Calculated properties

When Pd on Si's site in β-Si3N4 (P63/m) (charge -3, spin 1/2, about C1 symmetry, nucleus: N with 2 Si at 1.65 Å and 1 Pd at 2.13 Å, 2.13 Å from the atom with the most spin) is calculated with r2SCAN on HSE06 geometries, the ¹⁴N quadrupole coupling constant e²qQ/h is -2.08 MHz and the N↑ − N↓ in the atom's Voronoi cell is 0.164 electrons.
When Mg on Al's site next to Y on Al's site in wurtzite AlN (P63mc) (charge +1, spin 1, about C1 symmetry, nucleus: N with 3 Al at 1.90 to 1.94 Å and 1 Mg at 2.11 Å, 3.09 Å from the atom with the most spin) is calculated with r2SCAN on HSE06 geometries, the ¹⁴N quadrupole coupling constant e²qQ/h is 4.46 MHz and the N↑ − N↓ in the atom's Voronoi cell is 0.589 electrons.